compound & symmetry & theory & result & experiment \\
\hline
YMoB4 & Pbam & DFT-HSE06 & total magnetic moment per atom 0.00 μB/atom & - \\
Ca3Mn2Si3O12 & I41/a & r2SCAN+U & theoretical minimum direct band gap 1.42 eV & - \\
SnBeAsP(22$\bar{3}$) surface & Cc & DFT-r2SCAN & surface formation energy 0.94 J m⁻² & - \\
GdNi & Cmcm & DFT-r2SCAN & maximum on-site magnetic moment 7.16 μB; net magnetization 2.13 T; Fermi-level spin polarization magnitude 12 %; energy of the lowest non-ferromagnetic order relative to the ferromagnetic state 9 meV per magnetic atom & saturation moment per atom 3.7 μB (bulk magnetization) \\